Compound, Space group, System, Theory, Remark, Result
CoNiSi2, P4/mmm, -, SevenNet-0 (machine-learned potential), doubtful: it relaxed to a cell whose proportions differ from the given one's by over 8%, volume 11.2 Å³/atom
GaAlN2, P3m1, "Mn atom occupying an Al lattice site (Mn_Al) (site 1 of 2), 1 in 8", GGA-PBE, -, largest spin moment on one atom 3.503 μB
Zr2TiSnS5Se3, -, two-dimensional (2D) nanosheet, PBE+SOC, doubtful: it includes the strain energy of another functional's geometry, energy of mixing from Zr2Sn2S5Se3 and Zr2Ti2S5Se3 as such sheets 8.077 meV/atom
TiSe (titanium(II) selenide), Pnma, "(001)-oriented surface, 9.4 Å film", r²SCAN, -, density of states within about 0.2 eV of the Fermi level 0.758 states/eV per atom
ZrSnS4(110) slab, Imma, 10.2 Å film, HSE06@PBE, -, ionization energy 6.76 eV
Ta2ZnS4, P-3m1, "two-dimensional (2D) nanosheet, 1 layer", PBE+D3(BJ), -, electron affinity 5.22 eV
CsScF4, I-4m2, -, GGA-PBEsol, -, lattice constant a 8.109 Å; lattice constant c 3.700 Å; density 3.465 g/cm³; mean distance to the nearest neighbour 2.096 Å; shortest distance between two atoms 1.914 Å
GeSb2Se4, R3m, "As substituting for Se (next to 3 Sb), 1 in 16", optB88-vdW, -, calculated gap between filled and empty levels 0.000 eV
Na2TaNbO6, R3, -, GGA-PBE, doubtful, hole mass (harmonic mean over directions) 3.382 m_e
SnPt2S6, -, "Br atom occupying a S lattice site (Br_S) (next to 1 Pt and 2 Sn) in a sheet, 1 in 18", HSE03, -, electron affinity 4.52 eV
6H-germanium carbide, -, -, HSE06@PBE, -, calculated widest gap near the Fermi level 2.893 eV; calculated gap between filled and empty levels 2.893 eV
In4S4TeSe, P1, -, SCAN, -, energy of mixing from In2S2Se and In2S2Te in the C2 structure 2.448 meV/atom